Computed values

r2SCAN molecular dynamics predicts that the recoil ejection of O from the surface of bare a-HfO2 surface (single recoil event of 11.48 eV, O knocked outward at 0° to the surface normal, starting 2.20 Å below the highest atom, 4 O-Hf bonds to the substrate, 1.19 nm² supercell at 0 K) (remark: a learned potential made the glass) has a magnetic moment from the spin density inside the O's atomic spheres at a simulation time of 48.05 fs of 1.19 μ_B, a magnetic moment from the spin density inside the O's atomic spheres at a simulation time of 61.43 fs of 1.32 μ_B and a magnetic moment from the spin density inside the O's atomic spheres at a simulation time of 73.87 fs of 1.39 μ_B.